Computed values

TiTa2SiC4 (P3m1) was studied in HSEsol, where its theoretical E$_{gap}$ equals 0.00 eV.
GaSb (No. 136) was studied in HSE06, where its theoretical E$_{g}$ (direct) equals 0.772 eV. Experimentally, GaSb (F-43m) has a band gap of 0.73 eV (298 K).